Calculated properties

According to DFT (PBE), TaTiC2 (P4/mmm) has a calculated density of 9.761 g/cm³, a mean nearest-neighbour distance of 2.205 angstrom, a unit-cell parameter a of 3.123 angstrom, a lattice parameter c of 4.409 angstrom and an average nearest-neighbor distance at the 6-coordinate Ti site of 2.207 angstrom.

According to rev-vdW-DF2, MnCl$_{2}$ (C2/m, monoclinic) (applied [100]–[010] shear of +0.75%) has a magnetic moment of 0.0 μ_B/atom.

According to DFT (PBEsol), VOTe (Pmn21) has an average volume per atom of 17 Å³/atom.

According to rVV10, MoSTe (R3m, rhombohedral) (+1% uniaxial deformation along [1$\bar{1}$00]) has a strain energy per atom of 0.938 meV per atom and a longitudinal stress in uniaxial tension (+) or compression (−) of 1.359 GPa.

According to DFT (PBE), Ti$_{2}$SbAsTe$_{5}$ (P3m1, trigonal) has a density of electronic states g(E) within roughly 0.2 eV on either side of the Fermi level of 0.773 states/eV per atom.

According to DFT (PBEsol), BaMg$_{2}$P$_{2}$ (P$\bar{3}$m1, trigonal) (under biaxial strain of +2.25% in the (0001) plane, other dimensions fixed) has a mean nearest-neighbour distance of 2.761 angstrom, a d$_{min}$(Ba–first shell) of 3.283 angstrom and a longest center-to-vertex distance in the Ba coordination polyhedron of 3.283 angstrom.

At the r2SCAN meta-GGA level, RuCo$_{2}$PdSi$_{8}$ (Pmmm, orthorhombic) shows a calculated density of 5.516 g/cm³, a mean nearest-neighbour distance of 2.321 angstrom, a unit-cell parameter a of 3.764 angstrom, a b-axis length of 5.858 angstrom, a lattice parameter c of 7.509 angstrom and an average nearest-neighbor distance at the 8-coordinate Pd site of 2.500 angstrom.

At the PW91 level, tetragonal PbTiO3 (P4mm) (+0.8% uniaxial strain along [001]) shows a strain energy per atom of 0.064 meV per atom and a longitudinal stress in uniaxial tension (+) or compression (−) of 0.233 GPa.

According to SevenNet-0 (machine-learned potential), Cd$_{2}$ZnSSe$_{2}$ (Cm, monoclinic) (+2% equibiaxial strain in (100)) has an average volume per atom of 27 Å³/atom.

According to PET-OMat-S (machine-learned potential), WMo6C7 (Cm) has an average volume per atom of 10 Å³/atom.

At the r2SCAN meta-GGA level, NaCl-type MgSe (+0.75% uniaxial deformation along [110]) (remark: without LO-TO splitting) shows a highest optical phonon frequency at Γ of 187 cm^-1.

According to DFT (PBE), ordered W$_{0.8}$Mo$_{0.2}$ (R$\bar{3}$m, rhombohedral) (+1% equibiaxial strain in (0001)) has a density of electronic states g(E) within roughly 0.2 eV on either side of the Fermi level of 0.459 states/eV per atom.

According to HSE06@PBE, ordered In$_{0.75}$Ga$_{0.25}$Se (P3m1, trigonal) (+2% uniaxial deformation along [11$\bar{2}$0]) has a computed VBM–CBM gap of 0.8 eV.

At the DFT (PBEsol) level, Al$_{3}$GaSb$_{2}$As$_{2}$ (Pmm2, orthorhombic) shows a hole eff. mass (directional harmonic avg.) of 0.140 m₀, a polycrystalline shear modulus in the Voigt-Reuss-Hill approximation of 33.75 GPa, an isotropic Young's modulus in the Voigt–Reuss–Hill (VRH) scheme of 85.50 GPa, a ν (Hill average) of 0.267 and a Vickers hardness H$_{V}$ from an empirical formula of 5.097 GPa.

At the DFT-LDA level, MnTe$_{2}$ (P6$_{3}$/mmc, hexagonal) shows a magnetic moment of 0.4 μ_B/atom.

At the PET-MAD-S 1.6 (machine-learned potential) level, orthorhombic RuB$_{2}$ (-1.6% uniaxial deformation along [100]) (remark: without LO-TO splitting) shows a highest optical phonon frequency at Γ of 818 cm^-1.

At the r2SCAN meta-GGA level, Ba3FeGe5O14 (P1) shows a magnetic moment of 0.2 μ_B/atom.

According to DFT-LDA, NaSn2As2 (R-3m) has a density of electronic states g(E) within roughly 0.2 eV on either side of the Fermi level of 0.324 states/eV per atom.

At the optB86b-vdW level, antiperovskite Ca3SnO (Pm-3m) (+1.5% biaxial strain in the (001) plane, other dimensions held) shows a lowest q = 0 optical phonon frequency ν$_{opt}$ (minus sign if imaginary) of 107.8 cm^-1.

According to DFT (PBEsol), YFe$_{4}$Al$_{8}$ (I4/mmm, tetragonal) (-1.6% equibiaxial strain in (001)) has an out-of-plane strain ε$_{⊥}$ for the (001) orientation of 0.673 %.

At the DFT (PBEsol) level, Ga2Ag2Ce (I4/mmm) (fixed CeIr2Ga2 cell) shows a magnetic moment of 0.1 μ_B/atom.

According to PET-OMat-S (machine-learned potential), TaVMoSi$_{6}$ (P2, monoclinic) has an average volume per atom of 14 Å³/atom.

At the rigid-ion Morse (force field) level, ordered Mg$_{0.75}$Zn$_{0.25}$O (Cmmm, orthorhombic) (-2.4% uniaxial deformation along [010]) shows a lowest q = 0 optical phonon frequency ν$_{opt}$ (minus sign if imaginary) of 159.2 cm^-1.

According to DFT-LDA, HfSn$_{2}$O$_{6}$ (P$\bar{3}$m1, trigonal) (remark: doubtful: it includes the strain energy of another functional's geometry) has a formation energy from the elements of -2.5 eV per atom.